Computed values

| Compound | Case | Theory | Si 3s contribution to the orbital occupied by the extra electron in the fragmented anion [%] | Si 3p contribution to the orbital occupied by the extra electron in the fragmented anion [%] | F 2p contribution to the orbital occupied by the extra electron in the fragmented anion [%] | Proportion of the fragmented anion's extra-electron orbital not accounted for by shells occupied in the isolated atoms [%] | Square root of the mean-square radius of the fragmented anion's excess-electron orbital [Å] |
|---|---|---|---|---|---|---|---|
| gaseous SiF3(NH3) | name: amminetrifluorosilicon | ωB97M-V//ωB97X-D3(BJ) | 45 | 29 | 20 | 5 | 1.6 |